Within evGW0@r2SCAN, Ba2SrPbSe4 (P2/m) (+1.5% biaxial strain in the (001) plane) is found to have a theoretical bandgap energy of 3.2 eV.

PbGe (Imm2) was studied in OFR2, where its theoretical bandgap energy equals 0.0 eV.